- hcp cobalt, vanadium–vacancy pair moving on the cobalt sublattice, path: the lowest for long-range travel: RPBE migration barrier 0.88 eV
- Si₃N₄ on polar-face Al₀.₂₅Ga₀.₇₅N, N atom (bonded to 1 Si at 1.87 Å, 1 Al at 1.90 Å and 2 Ga at 1.96 to 1.98 Å; 0.0 Å from the defect's centre; 0.7 Å into the Al0.25Ga0.75N from the interface at the N face (000-1) of Al0.25Ga0.75N) at an N dangling bond (backed by two Ga and one Al) (charge -1; 0.7 Å into the Al0.25Ga0.75N from the interface at the N face (000-1) of Al0.25Ga0.75N) in a stack: r2SCAN ΔSCF on HSE06 geometries (remark: atoms' shifts narrowly missed their lab check; one small model of the interface; the defect has rebonded away from its first site) core-level N 1s binding-energy shift (relative to the mean line inside the Al0.25Ga0.75N without the defect) -0.02 eV
- interstitial H near the GeO₂/Ge(110) interface, amorphous GeO₂ layer, 1.3 Å away from interface 2, bonded to 1 oxygen atom(s) when the charge is +1 and 1 when it is -1: r2SCAN meta-GGA (remark: one site in one model; shallow levels aren't counted) stable charge across the gap of Ge 1 e
- diamond-cubic germanium (space group Fd3̄m, No. 227), arsenic-arsenic pair (As(Ge)–As(Ge)), energetically preferred configuration in each charge state: r2SCAN meta-GGA (remark: the pair may not be bound) relaxation volume (charge +1, Fermi level at the valence band top) 8.8 Å³, relaxation volume (charge +1, Fermi level at the conduction band bottom) 16.3 Å³, slope of the formation energy with tensile biaxial strain in the (001) plane (charge +1, Fermi level at the valence band top) -51 meV/%, slope of the formation energy with tensile strain under uniaxial stress along [110] (charge +1, Fermi level at the valence band top, minimum over orientations) -54 meV/%, slope of the formation energy with tensile strain under uniaxial stress along [110] (charge +1, Fermi level at the valence band top, maximum over orientations) 3 meV/%
- HfF₄(100) plus one HfF₄ unit, reaction Hf(HCOO)* + F* + HCOOH(g) → Hf(HCOO)2* + HF(g) at the added Hf atom (originally bonded to 6 F), 1.52 nm² supercell: r2SCAN+rVV10 (remark: not checked against measurements) reaction energy of the ligand's uptake -0.61 eV
- amorphous InGaZnO₄ with 6.9 OH/nm², band of the Ga-O stretch of OH bonded to Ga (one mode per cell) at the reacting site after the step O-AlCl2* + H2O → O-AlCl(OH)* + HCl (earlier: AlCl3 monomer binds at O-H and loses Cl as HCl), 1.2 nm² surface cell: DFT (PBEsol) (remark: such values missed their lab check in r2SCAN+rVV10; one small patch, and a learned potential made the glass; the product may have lower forms) harmonic wavenumber 583 cm-1
- Ta₃N₅ (amorphous), one Ar atom, at one cell's bottleneck, in a ring of 5 Ta and 5 N atoms, centred 1.68 Å from the nearest atom of the undisturbed glass, closest contact Ar to N 2.50 Å: rev-vdW-DF2 on r2SCAN+rVV10 geometries (remark: not checked against measurements; a learned potential made the glass; bonds of the glass change; a lower path may be missing) barrier to permeation (highest point of the easiest path through the glass, relative to the free gas) 4.88 eV, barrier to diffusion (highest point of the easiest path through the glass, relative to the lowest site) 4.71 eV
- amorphous InGaZnO_x (In/Ga/Zn molar ratio 10/1/1), O atom (of a hydroxyl; neighbours Zn at 2.00 Å (which has 5 O), In at 2.26 Å (6 O), In at 2.33 Å (6 O); H at 0.979 Å; 0.98 Å from the defect) at an O vacancy holding two H (charge +2; as one H on metal and a hydroxyl; the missing O was bonded to 3 In and 1 Ga; nearest metals Ga at 1.8 Å, In at 2.2 Å, In at 2.5 Å, In at 2.8 Å and In at 3.6 Å): LAK ΔSCF on r2SCAN geometries (remark: a learned potential made the glass; includes a lasting rearrangement of the glass; without the cell's charged background, about 0.2 eV higher per unit of positive charge) core-level O 1s binding-energy shift (relative to its element's mean in the defect-free film) 1.64 eV
- tungsten disulfide (space group P6₃/mmc, No. 194), 2H polytype, [21̄1̄0] uniaxial tension, all other stress components zero: r2SCAN+rVV10 (remark: the structure may change to another form before the highest stress) volume change (at 15.3% tensile strain) 6.7 %, volume change (at 15.6% tensile strain) 6.7 %, volume change (at 15.9% tensile strain) 6.6 %, volume change (at 16.2% tensile strain) 5.6 %, volume change (at 16.6% tensile strain) 5.8 %, volume change (at 16.9% tensile strain) 5.2 %
- reaction Ru(cyclo[CCHCHCHCH])(Cp)* → Ru(Cp)* + cyclo[CCHCHCHCH]* on Al/Ru-terminated RuAl(110): harmonic transition-state theory on RPBE//rev-vdW-DF2 (remark: the barrier may be too low, as DFT didn't follow the whole path) log10 of the backward rate constant in s⁻¹ (300 °C, per site at unit coverages) 5.8
- amorphous In-Ga-O with In:Ga = 1:2, O atom (bonded to 1 In and 2 Ga; 3.97 Å from the defect) at an O vacancy (charge +2; the missing O was bonded to 2 In and 1 Ga; nearest metals Ga at 2.1 Å, In at 2.2 Å, In at 2.4 Å, Ga at 2.9 Å and Ga at 3.4 Å): r2SCAN meta-GGA (remark: not checked against measurements; a learned potential made the glass; without the cell's charged background, about 0.2 eV higher per unit of positive charge; with the core hole its sign may differ) initial-state O 1s binding-energy shift (relative to its element's mean in the defect-free film) -0.09 eV, initial-state O 1s binding-energy shift (relative to the same atom without the defect) 0.07 eV
- interstitial O atom in the vicinity of the a-ZrO₂/a-Al₂O₃ interface, amorphous Al₂O₃ side of interface 1, depth 1.5 Å, bound to 1 Al and 3 Zr in the +2 charge state, 3 Al and 1 Zr in the -2 state: r2SCAN meta-GGA (remark: one site in one model; the glass itself may hold the carrier; the defect moves or rebonds away from this site; its depth differs with its charge; the same calculation in HSE06 missed its lab check) transition level above valence band of amorphous ZrO2 (+2/0) 0.26 eV